r2SCAN run on HgZnS2 in P-4m2, chlorine replacing sulfur, 1 of 16 replaced finished: lattice constant a = 3.982 Å, lattice constant c = 5.818 Å, mean distance from the doped site to its 4 nearest neighbours = 2.753 Å, change in volume per atom = 2.218 %